Calculations on surface decomposition of SiHCH3* to SiCH3* + H* on the Si termination of tetragonal-phase WSi2(112) with rev-vdW-DF2 (remark: the barrier may be too low, as DFT didn't follow the whole path) yield a Si-H distance in the transition state (breaking bond) of 2.03 Å, a magnitude of the transition state's imaginary frequency (rigid slab) of 394 cm-1, a net Bader charge on the adsorbate in the transition state of -0.06 e and a zero-point correction to the forward barrier of -0.06 eV.
With rev-vdW-DF2, we obtain for dissociation of adsorbed SiHF into SiF* and H* on Si-terminated NiSi2(111) a Si-H distance in the transition state (breaking bond) of 1.94 Å, a magnitude of the transition state's imaginary frequency (rigid slab) of 692 cm-1, a net Bader charge on the adsorbate in the transition state of -0.22 e and a zero-point correction to the forward barrier of -0.10 eV.
Calculations on surface decomposition of SiH3F* to SiH2F* + H* on the Si termination of tetragonal-phase MoSi2(112) with rev-vdW-DF2 yield a Si-H distance in the transition state (breaking bond) of 1.66 Å, a magnitude of the transition state's imaginary frequency (rigid slab) of 100 cm-1, a net Bader charge on the adsorbate in the transition state of -0.27 e and a zero-point correction to the forward barrier of -0.07 eV.
Calculations on the bond scission step SiHN(C(CH3)(NCH3))(CH3)* → SiN(C(CH3)(NCH3))(CH3)* + H* on the Si termination of CoSi2(111) with rev-vdW-DF2 yield a Si-H distance in the transition state (breaking bond) of 2.02 Å, a magnitude of the transition state's imaginary frequency (rigid slab) of 626 cm-1, a net Bader charge on the adsorbate in the transition state of -0.53 e and a zero-point correction to the forward barrier of -0.10 eV.
With rev-vdW-DF2, we obtain for the bond-breaking step Si2H6* → SiH3SiH2* + hydrogen adatom on molybdenum (110) with a preadsorbed (CH3)3CN density of 2.9 nm⁻² (1.75 nm² surface supercell) (remark: the saddle is mainly another motion than the bond's breaking) a Si-H distance in the transition state (breaking bond) of 1.49 Å, a magnitude of the transition state's imaginary frequency (rigid slab) of 43 cm-1, a net Bader charge on the adsorbate in the transition state of -0.04 e and a zero-point correction to the forward barrier of 0.00 eV.
With rev-vdW-DF2, we obtain for the bond scission of adsorbed SiH2OH that gives SiHOH* and H* on ruthenium (0001) a Si-H distance in the transition state (breaking bond) of 2.12 Å, a magnitude of the transition state's imaginary frequency (rigid slab) of 195 cm-1, a net Bader charge on the adsorbate in the transition state of 0.26 e and a zero-point correction to the forward barrier of -0.03 eV.
Calculations on the reaction SiHI2(a) → SiI2(a) + H(a) on IrSi(011), Si termination, b < a < c axis convention with rev-vdW-DF2 yield a Si-H distance in the transition state (breaking bond) of 3.14 Å, a magnitude of the transition state's imaginary frequency (rigid slab) of 756 cm-1, a net Bader charge on the adsorbate in the transition state of 0.10 e and a zero-point correction to the forward barrier of -0.03 eV.
With rev-vdW-DF2, we obtain for the reaction SiHOC(CH3)(CHC(CH3)(O))* → SiOC(CH3)(CHC(CH3)(O))* + H* on Ni/Si-terminated NiSi(111) (remark: the saddle has no imaginary mode on a rigid slab; the saddle is mainly another motion than the bond's breaking) a Si-H distance in the transition state (breaking bond) of 1.52 Å, a net Bader charge on the adsorbate in the transition state of -2.28 e and a zero-point correction to the forward barrier of -0.04 eV.
With rev-vdW-DF2, we obtain for the reaction SiH2I* → SiHI* + H* on Si-terminated ZrSi2(021) (axes c < a < b) a Si-H distance in the transition state (breaking bond) of 1.76 Å, a magnitude of the transition state's imaginary frequency (rigid slab) of 272 cm-1, a net Bader charge on the adsorbate in the transition state of -0.58 e and a zero-point correction to the forward barrier of -0.09 eV.
Calculations on cyclo[C(CH3)(SiH3)CHCHCHCH]* → cyclo[C(CH3)(SiH2)CHCHCHCH]* + H* on Si-terminated PtSi(011) (b < a < c) with rev-vdW-DF2 (remark: the barrier may be too low, as DFT didn't follow the whole path) yield a Si-H distance in the transition state (breaking bond) of 1.78 Å, a magnitude of the transition state's imaginary frequency (rigid slab) of 85 cm-1, a net Bader charge on the adsorbate in the transition state of -0.79 e and a zero-point correction to the forward barrier of -0.04 eV.
Calculations on the conversion of Si3H8* and Cl* to SiH3SiH2SiH2* and HCl* on the Si-terminated (210) facet of TiSi (unit cell with b < c < a) with rev-vdW-DF2 (remark: a lower path, on which other bonds change too, may exist) yield a Si-H distance in the transition state (breaking bond) of 2.20 Å, a H-Cl distance in the transition state (forming bond) of 1.35 Å, a magnitude of the transition state's imaginary frequency (rigid slab) of 339 cm-1, a net Bader charge on the adsorbate in the transition state of -1.26 e and a zero-point correction to the forward barrier of -0.10 eV.
With rev-vdW-DF2, we obtain for the bond scission of adsorbed SiH2F2 that gives SiHF2* and H* on iridium (211) (remark: it probably has a faster way to split; the saddle is mainly another motion than the bond's breaking) a Si-H distance in the transition state (breaking bond) of 1.48 Å, a magnitude of the transition state's imaginary frequency (rigid slab) of 54 cm-1, a net Bader charge on the adsorbate in the transition state of -0.03 e and a zero-point correction to the forward barrier of 0.00 eV.